* Ba3SnTi2O9 (space group P4/mmm): PBEsol calculated smallest direct gap 1.916 eV
* RbGeBrI2 (space group Cm): GW (G0W0 from PBE) calculated smallest direct gap 1.329 eV